Calculated properties

RuSi [Pm-3m], randomly placed Cl atoms on Si sites, 6.1 per 100 lattice sites, or 12% of the Si sites by DFT (PBEsol) -> typical Cl–Cl NN distance 3.18 Å, typical d<sub>NN</sub>(Cl→Si) 2.85 Å, typical d<sub>NN</sub>(Cl→Ru) 2.34 Å, typical Si–Si NN distance 2.88 Å, typical d<sub>NN</sub>(Si→Ru) 2.45 Å, typical Ru–Ru NN distance 2.87 Å
amorphous In-Ga oxide (In:Ga = 2:1), O atom (bonded to 3 In and 1 Ga; 2.57 Å from the defect) at an O vacancy (charge 0; the missing O was bonded to 2 In and 1 Ga; nearest metals Ga at 1.5 Å, In at 1.9 Å, In at 2.4 Å, In at 3.2 Å and Ga at 3.3 Å) by r2SCAN meta-GGA (remark: not checked against measurements; a learned potential made the glass; with the core hole its sign may differ) -> O 1s XPS binding energy shift (initial-state approximation) referenced to the mean of all O sites in the defect-free film 0.16 eV, defect-induced initial-state shift in the O 1s binding energy of the same atom 0.08 eV
amorphous Ga-Zn mixed oxide with a molar Ga-to-Zn ratio of 1:2, O atom (bonded to 1 Ga and 2 Zn; 3.05 Å from the defect) at an O vacancy holding one H (charge -1; as H on metal; the missing O was bonded to 1 Ga and 2 Zn; nearest metals Zn at 1.4 Å, Ga at 1.6 Å, Zn at 2.3 Å, Zn at 3.2 Å and Zn at 3.3 Å) by HSE06 on r2SCAN geometries (remark: such values missed their lab check; a learned potential made the glass; metals trap two of the electrons, and in HSE06 such forms are almost never as stable as charge +1) -> electric quadrupole coupling constant C_Q of the O-17 nucleus 5.03 MHz
the aqueous cleavage of the Si-Ge bond of SiH2(GeH3)-GeH3 (a cluster model of SiGe) by water, 2 further explicit waters, in pure water, direct path with no adduct by B3LYP-D4/C-PCM (remark: this method missed its lab check; rough, as its top isn't a saddle; ωB97M-V's barriers for Ge and SiGe are far above those from measured etch rates) -> G(top) − G(bottom) at 25 °C for the two points that set the ωB97M-V barrier 137.3 kJ mol⁻¹
OH-terminated α-cristobalite SiO<sub>2</sub>(101) with 4.9 single Si-OH groups per nm², band of the bend of OH bonded to Hf and Si (mixed with the Si-O stretch of OH bonded to Si; bend of OH bonded to Si; the higher in wavenumber of 2 such; 2 modes per cell) at the reacting site before the step Hf-O-H* + ZrCl4 → Hf-O-ZrCl3* + HCl (earlier: HfCl4 binds at O-H and loses Cl as HCl, then H2O replaces the grafted group's Cl with OH, releasing HCl (three times)), simulation cell of 1.6 nm² by DFT (PBEsol) (remark: not checked against measurements; rough, from few k-points) -> infrared intensity per cell, sum of the two in-plane polarizations 360 km/mol
amorphous multicomponent oxide with In, Ga and Zn cations in a mole ratio of 3:1:1, O atom (bonded to 3 In and 1 Zn; 3.81 Å from the defect) at interstitial H (charge -1; as a hydroxyl; nearest metals In at 2.4 Å, In at 2.7 Å, In at 2.7 Å, In at 3.0 Å and Ga at 3.2 Å) by HSE06 on r2SCAN geometries (remark: such values missed their lab check; a learned potential made the glass; the structure isn't a minimum in HSE06; it may ionize in a larger cell; metals trap two of the electrons, and in HSE06 such forms are almost never as stable as charge +1) -> electric quadrupole coupling constant C_Q of the O-17 nucleus 1.91 MHz
Si [Fd-3m], interstitial Zr at the 30° Shockley partial, Burgers vector 1/6⟨112⟩, line along ⟨110⟩, glide plane (111), core structure: glide set, with its core atoms paired along the line, one defect per 15.4 Å of line by HSE06 on r2SCAN geometries (remark: not checked against measurements) -> bulk defect level (+1/0) above E<sub>v</sub> 0.95 eV, bulk defect level (0/-1) above E<sub>v</sub> 1.07 eV
cyclo[CH<sub>2</sub>CH<sub>2</sub>CHCHCH<sub>2</sub>CHCHCH]_ads → cyclo[CH<sub>2</sub>CHCHCH<sub>2</sub>CHCHCHCH]_ads + H_ads at the rhodium (100) surface by harmonic transition-state theory on optB88-vdW//rev-vdW-DF2 (remark: the same calculation in rev-vdW-DF2 missed its lab check on barriers) -> log10 of the forward rate constant in s⁻¹ at 200 °C 10.0, log10 of the forward rate constant in s⁻¹ at 300 °C 10.4, log10 of the forward rate constant in s⁻¹ at 400 °C 10.7, log10(k<sub>rev</sub>/s⁻¹) at 300 °C, per site at unit coverages 4.6
diamond-cubic Ge, As<sub>Ge</sub>-V<sub>Ge</sub> pair, at the measured lattice, charge -2, spin 1/2, about Cs symmetry, nucleus: Ge with 4 Ge at 2.46 to 2.51 Å, 4.45 Å from the atom with the most spin, mean of 2 alike by DD-PBE0 on HSE06 geometries (remark: probably depends on the cell's size; sensitive to the k-mesh) -> spin-up minus spin-down electron count in the atom's Voronoi cell 0.013 electrons
amorphous multicomponent oxide with In, Ga and Zn cations in a mole ratio of 1:3:2, O atom (bonded to 2 In, 1 Ga and 1 Zn; 2.84 Å from the defect) at interstitial H (charge -1; as a hydroxyl; nearest metals Zn at 2.3 Å, Zn at 2.4 Å, Ga at 2.6 Å, In at 2.6 Å and In at 3.0 Å) by LAK on r2SCAN geometries (remark: such values missed their lab check; a learned potential made the glass; metals trap two of the electrons, and in HSE06 such forms are almost never as stable as charge +1) -> electric quadrupole coupling constant C_Q of the O-17 nucleus 2.76 MHz
ZnO(10-10) (wurtzite, clean surface), Cl atom (bonded to 2 Zn of the surface) of reacted MoO2Cl2 (split into ClMoO2 (on O and Zn) and Cl (on Zn)), θ = 0.75 nm⁻² by HSE06 ΔSCF on r2SCAN+rVV10 geometries (remark: not checked against measurements; other products may be lower) -> ΔBE(Cl 2p3/2) vs. Cl bonded to Mo in MoO<sub>2</sub>Cl<sub>2</sub>(g) -2.98 eV
first intermediate of H<sub>2</sub>SO<sub>5</sub>-mediated aqueous oxidation of the Ge-Si bond in GeH(OH)<sub>2</sub>-SiH<sub>3</sub>, a cluster representing SiGe, 3 further explicit waters, etchant at 1 mol/L, its parts already together, multistep oxidation; at this point: with the bond whole by B3LYP-D4/C-PCM -> Ge–Si distance to the leaving group 2.479 Å
Al [Fm-3m], randomly placed Ar atoms on Al sites, defect-to-lattice-site ratio 5.8:100 by DFT (PBEsol) (remark: the lattice partly rebuilt itself on relaxing; a cell changed shape, which a film might not allow) -> r.m.s. atomic displacement √⟨u²⟩ relative to the lattice sites 1.15 Å, maximum principal strain across cells, referenced to the volume-matched perfect crystal, with an uncertainty of up to 2 percentage points 12.0 %
wurtzite AlN [P63mc], Sc on Al's site next to a vacancy of Al, charge 0, spin 3/2, about Cs symmetry, nucleus: Sc with 4 N at 2.00 to 2.11 Å, part of the defect, 4.44 Å from the atom with the most spin by DD-PBE0 on HSE06 geometries (remark: transition-metal guests' couplings missed their lab check) -> scandium-45 isotropic hyperfine constant -3.79 MHz, anisotropic hyperfine constant b of ⁴⁵Sc (A∥ = a + 2b) 0.97 MHz
the aqueous oxidation of the Ge-H bond of Ge(SiH3)3-H (a cluster model of SiGe) by peracetic acid with HF, 3 further explicit waters, etchant at 1 mol/L, its parts already together, one-step oxidation by r2SCAN-D4/SMD//B3LYP-D4 (remark: this method missed its lab check; B3LYP-D4 and ωB97M-V disagree, so the saddle may be misplaced; ωB97M-V's barriers for Ge and SiGe are far above those from measured etch rates) -> activation free energy at 25 °C (largest rise from the reactants or any earlier minimum) 63.6 kJ mol⁻¹, log10 of the per-bond transition state theory rate in s⁻¹ at 25 °C with 1 M preformed etchant complex 1.6
clean Cu(111), O atom (in C11H10Co2O5; bonded to C; O-C 1.14 Å) of the adsorbed product of the step CCTBA → CO* + C11H10Co2O5* (CCTBA dissociates at its Co-C bond), θ = 1.14 nm⁻² by PBEsol ΔSCF on r2SCAN+rVV10 geometries (remark: its lab check passed, but had no case like this; the product may have lower forms; a charge-transfer final state, so the main line may lie higher) -> O 1s BE (vs. E<sub>F</sub>, one-point calibration to experiment) 533.11 eV
water-induced Sn–O bond scission in aqueous Sn(OH)<sub>3</sub>-OSn(OH)<sub>3</sub> (a molecular model of SnO<sub>2</sub>), microsolvated by 6 additional waters, hydrolysis in pure water by LC-ωPBE-D3(BJ)/SMD//B3LYP-D4 (remark: this method missed its lab check; the change with temperature is unreliable; a structure keeps a stray imaginary mode; the metal has fewer neighbors than in many solids, so may react far more easily than its film; the metal may hold too few waters; ωB97M-V's barriers on metals are below measured ones; forms with a further bridge, which can be much lower, were left out) -> log10 of the pseudo-first-order Eyring rate constant per bond in s⁻¹ at 80 °C in pure water 4.2, log10 of the pseudo-first-order Eyring rate constant per bond in s⁻¹ at 160 °C in pure water 5.6
amorphous Ga-Zn mixed oxide with a molar Ga-to-Zn ratio of 5:1, Ga atom (bonded to 4 O; 3.97 Å from the defect) at an O vacancy holding one H (charge +1; as H on metal; the missing O was bonded to 3 Ga and 1 Zn; nearest metals Ga at 1.7 Å, Ga at 2.1 Å, Ga at 2.3 Å, Zn at 2.8 Å and Ga at 3.5 Å) by r2SCAN meta-GGA (remark: not checked against measurements; a learned potential made the glass; without the cell's charged background, about 0.2 eV higher per unit of positive charge; with the core hole its sign may differ) -> Ga 1s XPS binding energy shift (initial-state approximation) referenced to the mean of all Ga sites in the defect-free film -0.07 eV, defect-induced initial-state shift in the Ga 1s binding energy of the same atom 0.16 eV
t-ZrO<sub>2</sub> (101) slab in vacuum (P42/nmc, 6 cation layers), (hkl) on the 3.6 × 3.6 × 5.2 Å cell, no adsorbates, 1 Ce replacing Zr per 45 Å² in-plane cell, dopants in the first subsurface cation plane by LDA on r2SCAN+rVV10 geometries (remark: the same calculation in r2SCAN+rVV10 missed its lab check) -> E(Ce at site) − E(Ce at mid-film), negative if favorable -0.027 eV per Ce
rutile GeO2 [P42/mnm], Ir on Ge's site, charge 0, spin 1/2, about D2h symmetry, nucleus: Ge with 6 O at 1.88 to 1.91 Å, 3.44 Å from the atom with the most spin, mean of 4 alike by HSE06 hybrid DFT (remark: the isotropic part lacks core polarization) -> isotropic ⁷³Ge hyperfine constant 0.88 MHz, uniaxial part (A∥ − A<sub>iso</sub>)/2 of the Ge-73 hyperfine tensor -0.04 MHz
monoclinic HfO2 [P21/c], Mg on Hf's site next to a vacancy of O, on the O site with 4 Hf neighbours at a mean 2.20 Å, net spin 1 μB at charge -1 and 0 μB at charge -2, in a metastable form at charge -1 by HSE06 hybrid DFT -> offset ΔQ of the potential energy curve minima for charge states -1 and -2 2.87 amu^½ Å, maximum atomic displacement between charge states -1 and -2 0.11 Å
Ga at the Σ3 (111)[1-10] symmetric tilt grain boundary in bcc Mo, one solute atom per 0.69 nm² by r2SCAN meta-GGA (remark: only its sign was checked against measurements) -> free-surface minus interface segregation energy per solute atom (Rice-Wang, negative = embrittling), with the most stable site on either fracture surface -0.78 eV, change in work of separation per unit area (solute at its most stable site on either fracture surface) -0.18 J/m2
HfZrO<sub>4</sub> [Pc], F<sub>O</sub>-F<sub>O</sub> pair, polar orthorhombic phase, Hf and Zr in alternate (001) planes, charge +1, spin 1/2, on the O site with 1 Hf and 2 Zr at a mean 2.11 Å and the O site with 2 Hf and 1 Zr at a mean 2.11 Å, about C1 symmetry, nucleus: Zr with 5 O at 2.13 to 2.22 Å and 2 F at 2.18 to 2.33 Å, with the most spin by DD-PBE0 on HSE06 geometries (remark: hardly checked against measurements for such a metal; this charge is never the stable one; much of the isotropic part may be the PAW potential's error; the isotropic part is numerically unsure by about 3 MHz; the orbital term is left out, and may be large; the isotropic part lacks core polarization) -> ⁹¹Zr isotropic hyperfine coupling constant 100 MHz
gas-phase abstraction Ru(PhEt)(chd) + F → Ru(cyclo[C(CH2CH2)CHCHCHCHCH])(chd) + HF, PhEt: ethylbenzene, chd: 1,3-cyclohexadiene by ωB97X-D3(BJ) -> entropy of reaction at 298 K and 1 bar 20.1 J/(mol K), zero-point energy correction to the reaction enthalpy -14.7 kJ mol⁻¹
low-density a-InGaZnO<sub>4</sub> (ρ = 5.24 g/cm³), random O atom, undefected by r2SCAN with a full core hole (remark: such values missed their lab check; a learned potential made the glass) -> site-averaged O K-edge XANES centroid (64 sites, range 528–548 eV, broadening 1 eV, aligned to the experimental ZnO peak) 538.52 eV, O K-edge XANES centroid energy (min. of 64 sites, range 528–548 eV, broadening 1 eV, calibrated to the expt. ZnO peak) 538.01 eV, highest O K-edge XAS centroid among 64 sites (528–548 eV window, 1 eV broadening, aligned to the experimental peak of ZnO) 539.19 eV, 1-sigma spread of the intensity-weighted mean energy of the O K-edge absorption over 64 sites 0.22 eV, centroid of the O K-edge X-ray absorption spectrum from 528 to 548 eV, broadened by 1 eV, aligned to the experimental peak of ZnO and averaged over the 6 O sites coordinated by 2 Ga and 1 Zn 538.67 eV, center of gravity of the O K-edge absorption from 528 to 548 eV (mean of the 3 sites coordinated to 3 Ga, 1 eV broadening, energy scale calibrated to the measured ZnO peak) 539.02 eV
an isolated pair of neutral Os and Hg atoms, lowest electronic state found, head-on collision, by centre-of-mass energy by scalar-relativistic LDA (remark: not checked against measurements) -> closest-approach distance at 300 eV 1.024 Å, closest-approach distance at 1000 eV 0.783 Å, closest-approach distance at 3000 eV 0.591 Å
Zn<sub>2</sub>SnO<sub>4</sub> (P<sub>4122</sub>) doped with 3.1×10^21 cm^-3 Sb on Zn sites (12.5% substitution), uncharged dopants in a regular array, each next to 4 oxygen atoms, r2SCAN lattice as before doping, point symmetry 2 at the dopant, SOC ignored by LAK on r2SCAN geometries (remark: not checked against measurements; its carriers are neither clearly free nor bound) -> calculated average position of the impurity-derived gap band with respect to the valence band top 1.17 eV, calculated energy of the in-gap impurity band bottom with respect to the valence band edge 0.28 eV, calculated upper limit of the impurity-induced band of gap states above the valence band maximum (VBM) 1.60 eV, occupancy of the in-gap impurity band 100 %, Sb-projected weight of the in-gap impurity band 30 %, weight of the in-gap impurity band on the neighbors of Sb 48 %
reaction Ir(MeCp)(chd)* + H* → Ir(chd)* + MeCpH* on Ir(100), MeCpH: 1-methylcyclopentadiene, chd: 1,3-cyclohexadiene by harmonic transition-state theory on r2SCAN+rVV10//rev-vdW-DF2 (remark: the same calculation in rev-vdW-DF2 missed its lab check on barriers; the saddle is only one stage's, and another may be higher; the barrier may be far too high, as the path may not begin at the reactant's lowest pose; DFT didn't follow the whole path) -> log10(k<sub>rev</sub>/s⁻¹) at 300 °C, per site at unit coverages -1.2
amorphous-phase Zn<sub>2</sub>SiO<sub>4</sub>, reaction Si-O + NH3 → Si-NH2 + H-O of one molecule with one Si-O bond, for cleavage of one typical Si–O bond of length 1.64 Å, Si center bound to 4 O, departing O bound to 1 Si and 2 Zn, angles at O of 121° and 125° to the bond by r2SCAN on r2SCAN+rVV10 geometries (remark: the same calculation in r2SCAN+rVV10 missed its lab check on reaction energies; a learned potential made the glass; other bonds change too; the search is unsure in glasses with a metal) -> reaction energy ΔE referenced to the isolated molecule and the bare glass, negative if favorable 1.51 eV
amorphous In-Zn mixed oxide with a molar In-to-Zn ratio of 5:1, O atom (bonded to 3 In and 1 Zn; 2.89 Å from the defect) at an O vacancy with one H 3.7 Å away (charge -1; as H on metal; the missing O was bonded to 3 In; the metals nearest to the vacant site are In at 1.9 Å, In at 2.0 Å, In at 2.4 Å, In at 2.7 Å and Zn at 4.0 Å) by r2SCAN meta-GGA (remark: not checked against measurements; a learned potential made the glass; the structure isn't a minimum in HSE06; it may ionize in a larger cell; metals trap two of the electrons, and in HSE06 such forms are almost never as stable as charge +1; without the cell's charged background, about 0.2 eV higher per unit of positive charge; with the core hole its sign may differ) -> O 1s XPS binding energy shift (initial-state approximation) referenced to the mean of all O sites in the defect-free film -0.36 eV, defect-induced initial-state shift in the O 1s binding energy of the same atom -0.10 eV
decomposition of SiH<sub>3</sub>Cl* to SiH<sub>3</sub>* + Cl* over silicon-terminated NiSi<sub>2</sub>(111) with preadsorbed nickel (15.6 atoms/nm²), A = 1.15 nm² by harmonic transition-state theory on RPBE//rev-vdW-DF2 -> log10 of the forward rate constant in s⁻¹ at 200 °C 9.0, log10 of the forward rate constant in s⁻¹ at 300 °C 9.7, log10 of the forward rate constant in s⁻¹ at 400 °C 10.1, log10(k<sub>rev</sub>/s⁻¹) at 300 °C, per site at unit coverages 8.2, log10 γ at 300 °C, γ = reaction probability per gas-surface collision -0.1
Mg-substituted wurtzite ZnS (41.7% cation-site substitution), zero pressure, one Zn<sub>28</sub>Mg<sub>20</sub>S<sub>48</sub> SQS by r2SCAN+rVV10 (remark: not checked against measurements) -> square of the thickness-mode electromechanical coupling factor k<sub>t</sub> 1.9 %